First-principles data

According to r2SCAN meta-GGA, La<sub>2</sub>Mo<sub>3</sub>O<sub>12</sub> (#15) (for T = 300 K) has an intragranular κ<sub>lat</sub> along the a axis (grain size 100 nm) of 1.4 W m⁻¹ K⁻¹, a lattice thermal conductivity along the b axis within a single 100 nm grain of 1.2 W m⁻¹ K⁻¹ and a lattice contribution to the thermal conductivity along c within one grain of size 100 nm of 1.1 W m⁻¹ K⁻¹.
At the r²SCAN+rVV10 level, CaY2Te4 (Imma) (at 600 K) shows an intragranular κ<sub>lat</sub> along the a axis (grain size 100 nm) of 1.5 W m⁻¹ K⁻¹, a lattice thermal conductivity along the b axis within a single 100 nm grain of 1.0 W m⁻¹ K⁻¹ and a lattice contribution to the thermal conductivity along c within one grain of size 100 nm of 1.3 W m⁻¹ K⁻¹.